Simulation summary

amorphous InGaZnO4, O atom (bonded to 2 In and 2 Zn; 3.14 Å from the defect) at interstitial H (charge +1; as a hydroxyl; nearest metals In at 2.5 Å, Ga at 2.5 Å, Zn at 2.5 Å, In at 2.5 Å and In at 3.0 Å); HSE06 on r2SCAN geometries (remark: such values missed their lab check; a learned potential made the glass); C_Q (e²qQ/h) of ¹⁷O -1.32 MHz